When the reaction LaH2* + F* + H2(g) → LaH3* + HF(g) at a top La atom (originally bonded to 9 F) on LaF3(0001) facet (1.33 nm² surface cell) is calculated with RPBE//r2SCAN+rVV10 (remark: not checked against measurements), the reaction energy of the ligand's uptake is 1.99 eV.

We ran RPBE//r2SCAN+rVV10 on the reaction Zr* + pyridine(g) → Zr(py)* (py = pyridine) at a top Zr atom (originally bonded to 6 F) on (-111) surface of β-ZrF4 (1.80 nm² surface cell) (remark: not checked against measurements; a state may be metastable) and found that its reaction energy of the ligand's uptake is -0.34 eV.

We ran rev-vdW-DF2//r2SCAN+rVV10 on the reaction Mn(hfac)* + Cl* + Hhfac(g) → Mn(hfac)2* + HCl(g) at a top Mn atom (originally bonded to 5 Cl) on MnCl2(10-14) facet (1.58 nm² surface cell) (remark: not checked against measurements) and found that its reaction energy of the ligand's uptake is 0.05 eV.

When the reaction Hf* + F* + SiBr4(g) → HfBr* + SiFBr3(g) at a top Hf atom (originally bonded to 6 F) on amorphous-state HfF4 (1.39 nm² surface cell) is calculated with RPBE//r2SCAN+rVV10 (remark: not checked against measurements; one site of one small amorphous model), the reaction energy of the ligand's uptake is -0.08 eV.

When the reaction Zr(acac)3* + Hacac(g) → Zr(acac)4* + H* (on O) at a top Zr atom (originally bonded to 6 O) on bare (-111) surface of monoclinic ZrO2 (1.33 nm² surface cell) is calculated with r2SCAN+rVV10 (remark: not checked against measurements; a state may be metastable; crowded by its periodic images), the reaction energy of the ligand's uptake is -1.10 eV.

When the reaction Al(acnac)* + Hacnac(g) → Al(acnac)2* + H* (on O) (acnac = 4-iminopent-2-en-2-olate) at a top Al atom (originally bonded to 3 O) on clean α-Al2O3(0001) (1.37 nm² surface cell) is calculated with rev-vdW-DF2//r2SCAN+rVV10 (remark: not checked against measurements; a state may be metastable; crowded by its periodic images), the reaction energy of the ligand's uptake is -2.34 eV.

We ran ωB97M-V//r2SCAN+rVV10 on the reaction Mg(NMe2)* + Cl* + HNMe2(g) → Mg(NMe2)2* + HCl(g) at a top Mg atom (originally bonded to 5 Cl) on MgCl2(10-14) facet (1.56 nm² surface cell) (remark: not checked against measurements) and found that its reaction energy of the ligand's uptake is 1.26 eV.

When the reaction Zn* + HCOOH(g) → Zn(HCOO)* + H* (on O) at a top Zn atom (originally bonded to 3 O) on bare wurtzite ZnO(10-10) (1.34 nm² cell) is calculated with ωB97M-V//r2SCAN+rVV10 (remark: not checked against measurements), the reaction energy of the ligand's uptake is -2.41 eV.